Calculated properties

BaPtGaSnGe in Aem2
functional: DFT-r2SCAN
bulk elastic modulus: 73 GPa